Simulation summary

HSE06 run on GaAl3As3Sb (P3m1, trigonal) finished: calculated VBM–CBM gap = 0.90 eV
r2SCAN+rVV10 run on Ba4CoCuO6 (C2/m) finished: formation energy per atom = -2.32 eV per atom
PET-MAD-S 1.6 (machine-learned potential) run on magnesium boronitride (P4/mmm, tetragonal), external pressure of 12 GPa finished: wavenumber of the lowest-lying optical phonon at the Brillouin zone centre (negative if imaginary) = 151.5 1/cm
GGA-PBEsol run on CuCdInS3 (Cm, monoclinic) finished: formation energy per atom = -0.55 eV per atom